Computed values

- SnHfO₃ in #221: r²SCAN formation energy -2.53 eV per atom
- Rb₂O in #136: LDA lowest optical phonon at the zone centre (negative if imaginary) -35.22 cm⁻¹
- TaNb4Mo in Cmmm, -1% uniaxial strain along [100]: r²SCAN lowest optical phonon at the zone centre (negative if imaginary) 113.7 cm⁻¹
- rhombohedral WS₂: HSE06+D3(BJ) theoretical band gap 1.57 eV; vs lab value: optical gap = 2.07 eV (3R)